Computed values

MgCu₄Zr in #216 by LDA => density of states within about 0.2 eV of the Fermi level 0.436 states/eV per atom
LaScPtCoZn4 in Amm2 by PBEsol => volume 17 Å³/atom